a mean-field microkinetic model on RPBE//rev-vdW-DF2 (worse than guessing on published processes) run on thermal ALD of TiSi2 on Si/Ti-terminated C54-TiSi2(131) (axes a < b < c) from Ti(N(CH3)2)4, then SiH4, doses: 10 Pa for 2 s then 100 Pa for 10 s, with 5 s purges (remark: this model missed its lab check; the model has no sink for the precursor's carbon, so any that stays limits growth; saturation is unsure, as dense layers rebuild the surface; no growth of TiSi2; that may be false, as this functional puts deposition too far uphill) finished: net number of Si atoms deposited per unit area per cycle at 100 °C = 0.00 atoms/nm², net number of Ti atoms deposited per unit area per cycle at 100 °C = 0.00 atoms/nm², net number of Si atoms deposited per unit area per cycle at 200 °C = 0.00 atoms/nm², net number of Ti atoms deposited per unit area per cycle at 200 °C = 0.00 atoms/nm², net number of Si atoms deposited per unit area per cycle at 300 °C = 0.00 atoms/nm², net number of Ti atoms deposited per unit area per cycle at 300 °C = 0.00 atoms/nm²
a mean-field microkinetic model on RPBE//rev-vdW-DF2 (worse than guessing on published processes) run on thermal ALD of ZrSi2 on Si-terminated ZrSi2(021) (axes c < a < b) from Zr(N(CH3)2)3Cp, then SiHCl3, then H2, doses: 10 Pa for 2 s then 100 Pa for 10 s then 100 Pa for 10 s, with 5 s purges (remark: this model missed its lab check; the model has no sink for the precursor's carbon, so any that stays limits growth; some by-products' volatility is assumed; saturation is unsure, as dense layers rebuild the surface; no growth of ZrSi2; that may be false, as this functional puts deposition too far uphill) finished: net number of Si atoms deposited per unit area per cycle at 400 °C = 0.00 atoms/nm², net number of Zr atoms deposited per unit area per cycle at 400 °C = 0.00 atoms/nm²